First-principles data

(11-1)-oriented Ag2CdSnTe3S surface [Cm] / r2SCAN+rVV10 / surface energy 0.4 J m-2
Zr3Ni4Si4 [Immm] / Meep, on r2SCAN / contrast of the reticle's dense line/space pattern 94.3 % / mask's best-focus shift between two pitches 6.6 nm